Simulation summary

At the DFT-PBE level, the (001) surface plane of LiIrSn4 intermetallic (I4/mcm) shows an electron work function of 3.5 eV.